Calculated properties

InAlPAs (Pmm2) (at 0.5 GPa) was studied in SCAN, where its mean atomic volume equals 23.8 Å^3/atom.